[r²SCAN with spin–orbit coupling] Pb2(CN2)Cl2 (C2/m): valence spin splitting = 0.00 meV, valence spin splitting coefficient α = 0.00 eV Å, conduction spin splitting = 0.00 meV, conduction spin splitting coefficient α = 0.00 eV Å
[r²SCAN with spin–orbit coupling] K₂SrTh₂Mo₆O₂₄ (P1̄): valence spin splitting = 0.00 meV, valence spin splitting coefficient α = 0.00 eV Å, conduction spin splitting = 0.00 meV, conduction spin splitting coefficient α = 0.00 eV Å
[r²SCAN with spin–orbit coupling] lanthanum silver chloride LaAg₃Cl₆ (R3̄): valence spin splitting = 0.00 meV, valence spin splitting coefficient α = 0.00 eV Å, conduction spin splitting = 0.00 meV, conduction spin splitting coefficient α = 0.00 eV Å
[r²SCAN with spin–orbit coupling] K₄IBr₃ (Pm3̄m): valence spin splitting = 0.00 meV, valence spin splitting coefficient α = 0.00 eV Å, conduction spin splitting = 0.00 meV, conduction spin splitting coefficient α = 0.00 eV Å
[r²SCAN with spin–orbit coupling] C₁₃H₁₇ClN₂O (P1̄): valence spin splitting = 0.00 meV, valence spin splitting coefficient α = 0.00 eV Å, conduction spin splitting = 0.00 meV, conduction spin splitting coefficient α = 0.00 eV Å
[r²SCAN with spin–orbit coupling] LiP₄N₇ (Pmn2₁): valence spin splitting = 0.00 meV, conduction spin splitting = 4 meV
[r²SCAN with spin–orbit coupling] LaHgO₂Br (P2₁/m): valence spin splitting = 0.00 meV, valence spin splitting coefficient α = 0.00 eV Å, conduction spin splitting = 0.00 meV, conduction spin splitting coefficient α = 0.00 eV Å
[r²SCAN with spin–orbit coupling] RaAg2SiS4 (I222): valence spin splitting = 0.00 meV, valence spin splitting coefficient α = 0.05 eV Å, conduction spin splitting = 0.00 meV
[r²SCAN with spin–orbit coupling] boron disulfide (P2₁/c): valence spin splitting = 0.00 meV, valence spin splitting coefficient α = 0.00 eV Å, conduction spin splitting = 0.00 meV, conduction spin splitting coefficient α = 0.00 eV Å
[r²SCAN with spin–orbit coupling] ScAl2CON (R-3m): valence spin splitting = 0.00 meV, valence spin splitting coefficient α = 0.00 eV Å, conduction spin splitting = 0.00 meV, conduction spin splitting coefficient α = 0.00 eV Å
[r²SCAN with spin–orbit coupling] calcium zinc oxide CaZn₃O₄ (Cm): valence spin splitting = 0.00 meV, valence spin splitting coefficient α = 0.06 eV Å, conduction spin splitting = 0.00 meV
[r²SCAN with spin–orbit coupling] rubidium actinium zirconium oxide Rb₃Ac₃ZrO₈ (R3̄m): valence spin splitting = 0.00 meV, valence spin splitting coefficient α = 0.00 eV Å, conduction spin splitting = 0.00 meV, conduction spin splitting coefficient α = 0.00 eV Å